DFT results

| Crystal | System | Theory | Remark | Result |
|---|---|---|---|---|
| clean Ru(0001) surface | one impact of a neutral 25 eV H atom, projectile launched perpendicular to the surface, aimed to miss top-layer ruthenium by 0.77 Å and ruthenium 2.0 Å deep by 1.30 Å, 0 K substrate, depths taken from the highest host atom, negative above it | r2SCAN molecular dynamics | one trajectory, not a mean; leaves out the loss to the electrons, which may be larger | projectile nearest-neighbour distance after 0.1 fs 2.82 Å; projectile nearest-neighbour distance after 1 fs 2.22 Å; projectile nearest-neighbour distance after 1.9 fs 1.64 Å; projectile nearest-neighbour distance after 2.8 fs 1.13 Å; projectile nearest-neighbour distance after 3.8 fs 1.01 Å; projectile nearest-neighbour distance after 4.8 fs 1.48 Å |
| rearranged form of bare β-Si3N4(0001) | one impact of a neutral 5 eV Cl atom, incident along the normal, on a line that passes 1.78 Å from N 0.8 Å below the top and 0.46 Å from Si 1.9 Å below the top, slab at 0 K, depths below the host's highest atom, negative above it | r2SCAN molecular dynamics | one trajectory, not a mean | projectile nearest-neighbour distance after 1.3 fs 3.41 Å; projectile nearest-neighbour distance after 12.9 fs 2.89 Å; projectile nearest-neighbour distance after 24.1 fs 2.43 Å; projectile nearest-neighbour distance after 35.8 fs 2.10 Å; projectile nearest-neighbour distance after 47.1 fs 1.84 Å; projectile nearest-neighbour distance after 61.1 fs 2.21 Å |
| initially bare Si(100), with buckled dimers (p(2×2)), after adding 13.5 F per nm² | one impact of a neutral 25 eV Xe atom, incident along the normal, aimed at a point 0.1 Å from the highest Si atom, on a line that passes 1.30 Å from F 0.8 Å above the top and 1.50 Å from F 0.6 Å above the top, slab at 0 K, depths below the host's highest atom, negative above it | r2SCAN molecular dynamics | one trajectory, not a mean | projectile nearest-neighbour distance after 1.3 fs 3.61 Å; projectile nearest-neighbour distance after 11.6 fs 3.04 Å; projectile nearest-neighbour distance after 22.4 fs 2.50 Å; projectile nearest-neighbour distance after 33.8 fs 2.20 Å; projectile nearest-neighbour distance after 44.3 fs 1.96 Å; projectile nearest-neighbour distance after 49.6 fs 2.02 Å |
| Mo(110), with half a layer of O in threefold hollows (2×1) | one impact of a neutral 50 eV Ar atom, incident at 55° from the normal, on a line that passes 1.28 Å from O 1.1 Å above the top and 1.56 Å from Mo at the top, slab at 0 K, depths below the host's highest atom, negative above it | r2SCAN molecular dynamics | one trajectory, not a mean | projectile nearest-neighbour distance after 0.8 fs 3.67 Å; projectile nearest-neighbour distance after 5 fs 3.07 Å; projectile nearest-neighbour distance after 9.2 fs 2.50 Å; projectile nearest-neighbour distance after 13.4 fs 1.99 Å; projectile nearest-neighbour distance after 17.7 fs 1.67 Å; projectile nearest-neighbour distance after 22.1 fs 1.70 Å |